RPBE//r²SCAN+rVV10 run on otherwise H-covered Ge(001)-2×1, reaction GeH3CH3(g) → GeH2CH3* + H* (dissociative adsorption) at the two atoms of one dimer (bare Ge and bare Ge), 2.56 nm² cell (remark: not checked against measurements) finished: precursor-state adsorption energy before reaction (negative = bound) = 0.16 eV, E(product) − E(separated reactants) = -1.06 eV
r2SCAN meta-GGA run on rutile GeO2 in P42/mnm, Er on Ge's site finished: Bader charge of the Er atom in charge state -1 = 2.21 e
ωB97X-D3(BJ) run on gas-phase reaction Ru(cod)(CO)2 + CH4 → RuH(CH3)(cod)(CO)2, cod: 1,5-cyclooctadiene finished: q(Ru) (Hirshfeld, product) = 0.30 e
optB86b-vdW on r²SCAN geometries run on Ti2AlN (titanium aluminum nitride) in No. 194, Ir diffusion via vacancies, replacing aluminum, with an aluminum-site vacancy as its partner (remark: not checked against measurements; activation energies built on it missed their lab check) finished: migration barrier within the (001) plane = 0.84 eV, energy of the highest solute–vacancy exchange transition state above the lowest-energy solute–vacancy pair = 0.84 eV
r2SCAN meta-GGA run on amorphous oxide of In and Zn in the atomic ratio 5:1, O atom (bonded to 4 In; 3.64 Å from the defect) at an O vacancy with one H 3.4 Å away (charge -1; as H on metal; the missing O was bonded to 3 In and 1 Zn; the metals nearest to the vacant site are In at 1.7 Å, In at 2.0 Å, In at 2.4 Å, In at 2.5 Å and Zn at 3.7 Å) (remark: such values missed their lab check; a learned potential made the glass; the structure isn't a minimum in HSE06; it may ionize in a larger cell; metals trap two of the electrons, and in HSE06 such forms are almost never as stable as charge +1) finished: C_Q (e²qQ/h) of ¹⁷O = -1.90 MHz, η (EFG) = 0.69
r²SCAN+rVV10 run on polar o-phase (Pca21) Hf0.5Zr0.5O2 (001) film with 6 layers of metal ions and vacuum on both sides, polar axis c, Hf and Zr in alternate planes, 1×2 cell, with 2 × (OH⁻ added on the positive face and H⁺ added on the negative face), doped with 1 Ce for Hf per 53 Å² cell, dopants in the outermost cation layer at the polarization's positive face (remark: not checked against measurements; sensitive to the arrangement of H) finished: change in E_vac(positive polar face) − E_vac(negative polar face) due to doping = 0.05 eV
rev-vdW-DF2 run on reaction Hf(cyclo[CCHCHCHCH])Cl3* → HfCl3* + cyclo[CCHCHCHCH]* on Hf/N-terminated HfN(100) (remark: this method puts whole depositions too far uphill) finished: reaction energy with each species adsorbed separately = 1.50 eV
DFT (PBEsol) run on antipolar orthorhombic (Pbca) Hf0.5Zr0.5O2 with Be on 3.12% of the cation sites and compensating vacancies on 1.56% of the O sites, clamped to the polar phase's (111) plane at +2% biaxial strain, in its own lowest orientation, one quasi-random Zr16Hf15BeO63 cell (remark: not checked against measurements) finished: shortest edge length of the pseudo-cubic unit cell = 5.061 Å, intermediate-length cell edge in the pseudocubic setting = 5.108 Å, max(apc, bpc, cpc) = 5.288 Å
r²SCAN on HSE06 geometries run on rutile TiO2, Pt on the Ti site (PtTi), charge -1, spin 1/2, about D2h symmetry, nucleus: O with 2 Ti at 1.91 to 1.95 Å and 1 Pt at 2.02 Å, 2.02 Å from the atom with the most spin, mean of 4 alike finished: electric quadrupole interaction constant eQV_zz/h of O-17 = -6.01 MHz, spin density integrated over the atom's Voronoi cell = 0.005 electrons
PBEsol ΔSCF on r²SCAN+rVV10 geometries run on clean monoclinic HfO2(001) surface, C atom (bonded to H, 2 C and Ru; one of 4 alike) of intact adsorbed Ru(EtCp)2, adsorption density 0.95 nm⁻² (remark: not checked against measurements; the surface is metastable, as it has a lower form; partly dissociated, with a bond stretched by over 18%; a bond of the surface opens) finished: core-level C 1s binding-energy shift (relative to C bonded to H, 2 C and Ru in gaseous Ru(EtCp)2, a mean over 4 such atoms) = 0.46 eV
HSE06 hybrid DFT run on Ga vacancy near the Si3N4 interface on both polar faces of Al0.25Ga0.75N, IF 1, metal-face (0001) Al0.25Ga0.75N against Si3N4, depth 0.7 Å in Al0.25Ga0.75N, NN: 4 N (remark: one site in one model; this method missed its lab check) finished: (-2/-3) charge transition level above the VBM of amorphous Si3N4 = 2.09 eV, EC − Et (-2/-3, a-Si3N4) = 2.36 eV
r2SCAN meta-GGA run on PdSi (palladium silicide) in No. 62, MnP-type, b < a < c, (010)[100] shear, all other stress components relaxed finished: strain normal to the shear plane at 1.4% shear strain = 0.0 %, strain normal to the shear plane at 3.5% shear strain = 0.2 %, strain normal to the shear plane at 7% shear strain = 0.9 %, strain normal to the shear plane at 10.5% shear strain = 1.7 %, strain normal to the shear plane at 14% shear strain = 2.7 %, strain normal to the shear plane at 17.5% shear strain = 3.6 %
rev-vdW-DF2 with HSE06 band edges run on YAl3N4 (yttrium aluminum nitride) in No. 8, Re on the Al site (ReAl), ordered-alloy cell, site 2a, N coordination number 4, mean distance to these N atoms 1.96 Å, with elemental reference states as the atomic chemical potentials (remark: not checked against measurements) finished: formation energy (EF = Eg/2) = 4.78 eV, q minimizing the formation energy E_f(q) at EF = Eg/2 above the VBM = 2 e
r²SCAN molecular dynamics run on initially bare MgO(100), then modified (O replaced by 2 F: 11.4 per nm²), recoil ejection of MgF from the surface, kick along the outward normal to the group MgF as a whole with ligands that it shared with its neighbours, which has 4 Mg-F and 1 F-Mg bonds to the surface and whose Mg lies 0.45 Å below the highest atom, 1.41 nm² cell at 0 K, one trajectory after a recoil of 13.8 eV finished: vertical displacement of MgF at 6.96 fs = 0.540 Å, vertical displacement of MgF at 14.26 fs = 1.07 Å, vertical displacement of MgF at 20.67 fs = 1.51 Å, vertical displacement of MgF at 28.68 fs = 2.01 Å, vertical displacement of MgF at 38.25 fs = 2.53 Å, vertical displacement of MgF at 49.17 fs = 3.06 Å
RPBE//r²SCAN+rVV10 run on β-Si3N4(0001) with 6.0 OH and 6.0 NH per nm², etch step (*N)2Si(OH)2 + H2O(g) + H2O(g) → (*N)Si(OH)3 + *NH + H2O(g) (H2O breaking the Si-N back bond, with a second H2O as the proton's relay; once the site has reacted with 1 H2O; the site also has a dative bond to *NH2), 1.50 nm² cell (remark: not checked against measurements; other bonds change too; the surface is metastable, as it has a lower form) finished: reaction energy ΔE at the most favourable site found (isolated reactants to isolated products) = -1.88 eV
r²SCAN on HSE06 geometries run on alpha-Al2O3, pair made of a vacant Al site and Hf on the Al site (VAl–HfAl), charge -1, spin 1/2, about C1 symmetry, nucleus: O with 3 Al at 1.76 to 1.84 Å, 2.7 Å from the atom with the most spin (remark: in a test radical the isotropic part was over 25% off the all-electron value) finished: ¹⁷O A_iso = -5.17 MHz, electron–nuclear dipolar coupling constant T for ¹⁷O (A∥ = A_iso + 2T) = -5.58 MHz
HSE06 ΔSCF on r²SCAN+rVV10 geometries run on bare Si0.5Ge0.5(100) slab with surface dimers buckled in a p(2 × 2) pattern, N atom (bonded to H and 2 C, and to Si of the surface) of intact adsorbed HNMe2, adsorption density 0.82 nm⁻² (remark: one random arrangement of the alloy) finished: N 1s binding energy (referenced to the vacuum level of the adsorbate-free surface, calibrated to one measured line) = 406.19 eV
r²SCAN+rVV10 run on fluorinated wurtzite ZnO(10-10), with 11.9 F per nm², surface O atom (bonded to Zn, and to W of the adsorbate; 0.2 Å above the adsorbate-free surface's top heavy atom) beside reacted WF6 (split into F5W (on O and Zn) and F (on Zn)), coverage 0.75 per nm² (remark: the surface is metastable, as it has a lower form; other products may be lower) finished: interatomic distance between bonded O and Zn atoms = 1.97 Å, surface–adsorbate O–W bond length = 1.73 Å
harmonic transition-state theory on optB88-vdW//rev-vdW-DF2 run on reaction NiCp2* → Ni(Cp)* + (Cp)* on Ni/Si-terminated NiSi(111) precovered with 5.2 Cl per nm², cell cross-section 1.54 nm^2 (remark: the same calculation in rev-vdW-DF2 missed its lab check on clean surfaces' barriers; the layer rearranges into a higher form than its reference, and a lower one may exist; the search may have missed a lower arrangement of the layer; DFT didn't follow the whole path; may be too fast, as any rise to the separated fragments isn't counted) finished: log10 k_fwd (s⁻¹) at 200 °C = -2.6, log10 k_fwd (s⁻¹) at 300 °C = 0.0, log10 k_fwd (s⁻¹) at 400 °C = 1.9
r2SCAN meta-GGA run on amorphous oxide of Ga and Zn in the atomic ratio 1:1, O atom (bonded to 2 Ga and 2 Zn; to 2 Ga and 1 Zn without the defect; 3.94 Å from the defect) at an O vacancy (charge +2; the missing O was bonded to 2 Ga and 1 Zn; nearest metals Zn at 2.0 Å, Ga at 2.2 Å, Ga at 2.9 Å, Zn at 3.3 Å and Ga at 3.5 Å) (remark: such values missed their lab check; a learned potential made the glass; the sign means little, as η is near 1) finished: C_Q (e²qQ/h) of ¹⁷O = 3.69 MHz, η (EFG) = 0.98
HSE06 hybrid DFT run on wurtzite BeO in No. 186, S at an interstitial site (S_i), minimum-energy geometry along the jump path (remark: not checked against measurements) finished: relaxation volume at charge -2, Fermi level at the top of the valence band = 31.5 Å^3, relaxation volume in charge state -2 with the Fermi level at the conduction band minimum = 15.5 Å^3
r2SCAN meta-GGA run on diffusion of the interstitial B along the (211) twin boundary in θ-CuAl2 (remark: not checked against measurements) finished: defect formation energy at the boundary minus that of the same defect in bulk CuAl2 = -0.62 eV
r2SCAN meta-GGA run on hexagonal La2O3, pair made of a native O interstitial and Ge on the La site (O_i–Ge_La), charge -1, on the O site with 4 La at 2.37 to 2.45 Å, atom: O with 1 Ge at 1.80 Å and 3 La at 2.55 to 2.67 Å, 1.8 Å from the defect finished: ground-state partial charge on oxygen from Bader analysis = -1.37 e, Δq_Bader(O) relative to the pristine bulk = 0.00 e
r2SCAN meta-GGA run on InGaZnO4 (indium gallium zinc oxide) in No. 10, pair made of a vacant In site and N on the O site (VIn–NO), Ga and Zn ordered in rows, charge +1, C1 symmetry, atom: the defect's N, with 2 O as neighbours (remark: the defect has a further local mode, which wasn't calculated) finished: Einstein frequency along the stiffest axis (all other atoms fixed) = 825 cm⁻¹, single-atom vibrational frequency along the axis of intermediate stiffness with all other atoms frozen = 646 cm⁻¹, lowest principal Einstein frequency of the atom with the rest of the lattice held fixed = 249 cm⁻¹
r²SCAN+rVV10 run on polar orthorhombic (Pca21) Hf0.5Zr0.5O2 with Sc on 6.25% of the cation sites and Cl on 3.12% of the anion sites, zero external stress, one Hf15Zr15Sc2O62Cl2 SQS supercell, one domain, index 1 for the long axis and 3 for the polar axis, pointing along P relative to fluorite (remark: not checked against measurements) finished: e33 = -1.69 C/m2, e31 = -1.72 C/m2, e32 = -1.72 C/m2, e15 = -0.30 C/m2, e24 = 0.60 C/m2
r2SCAN meta-GGA run on NiSi2 (nickel silicide) in No. 225, Li diffusion via vacancies, replacing silicon, with a silicon-site vacancy as its partner (remark: this method missed its lab check; may not be converged with the cell's size; an upper bound) finished: activation energy of diffusion at a fixed vacancy concentration = 1.68 eV
TASK on r²SCAN+rVV10 geometries run on a shorted capacitor of polar (Pca21) ZrO2 (001) between Mo(110) electrodes, 8 cation planes thick, bcc Mo strained to fit the film, abrupt single-domain model, polarization counted from cubic fluorite, with 1/2 O removed for each outermost cation at its top interface (remark: not checked against measurements) finished: interface-averaged electron Schottky barrier in the up-polarized state minus that in the down-polarized state = -0.19 eV
HSE06 hybrid DFT run on polar orthorhombic (Pca21) HfO2 with Sc on 6.25% of the cation sites and H on 3.12% of the anion sites, stress-free, one quasi-random Hf30Sc2O62H2 cell, single domain, axis 1 the long one and 3 along the polarization as counted from fluorite (remark: not checked against measurements) finished: e33 = -1.16 C/m2, e31 = -1.74 C/m2, e32 = -1.36 C/m2, e15 = -0.30 C/m2, e24 = 0.46 C/m2
r²SCAN+rVV10 run on shorted FeCAP made of (001)-oriented Pca21 ZrO2 and (111)-oriented, titanium-terminated TiN electrodes, 8 cation planes thick, rock-salt TiN strained to fit the film, abrupt single-domain model, polarization counted from cubic fluorite, with 1/2 O added and 1/2 H added for each outermost cation at its top interface, polarized away from the top interface, planes counted from the interface that the polarization points away from (remark: not checked against measurements) finished: cation–anion polar displacement along the film normal in cation plane 1 = 0.24 Å, cation–anion polar displacement along the film normal in cation plane 2 = 0.24 Å, cation–anion polar displacement along the film normal in cation plane 3 = 0.26 Å, cation–anion polar displacement along the film normal in cation plane 4 = 0.26 Å, cation–anion polar displacement along the film normal in cation plane 5 = 0.26 Å, cation–anion polar displacement along the film normal in cation plane 6 = 0.25 Å
BEEF-vdW on rescaled rev-vdW-DF2 geometries run on adsorbed H atom on the Mo(111) surface, 1.9 × 10¹⁴ H atoms/cm², lowest-energy position (remark: the same calculation in rev-vdW-DF2 missed its lab check on pure metals) finished: dissociative adsorption energy of gaseous H2 per H atom (negative for exothermic adsorption) = -0.47 eV
rev-vdW-DF2 on r²SCAN+rVV10 geometries run on GeSe with an amorphous structure, reaction Ge-Se + H2 → Ge-H + H-Se of one molecule with one Ge-Se bond, for one 2.53 Å bond between the attacked Ge (bound to 2 Se, 1 Ge) and the leaving Se (bound to 2 Ge, bond angle 99°), selected for a low-energy transition state (remark: not checked against measurements; a learned potential made the glass) finished: ΔE(free molecule + empty glass → pre-reaction complex) = 0.04 eV
r²SCAN+rVV10 run on tetragonal (P42/nmc) HfO2 with Ca on 6.25% of the cation sites and Nb on 12.5% of the cation sites, stress-free, one quasi-random Hf26Nb4Ca2O64 cell (remark: the tetragonal cell is distorted, and is tetragonal only on average) finished: effective coordination number of oxygen = 3.0, average bond distance of O to its bonded neighbors = 2.102 Å